Calculated properties

formula	symmetry	method	share of the lattice thermal conductivity that is tunnelling between modes in r2SCAN+U at 300 K [%]	mean width of the phonons, as a share of their frequency, in r2SCAN+U at 300 K [%]
monoclinic Hg2Ni3TeO8	P2/c	Boltzmann equation in r²SCAN+U	3	1.3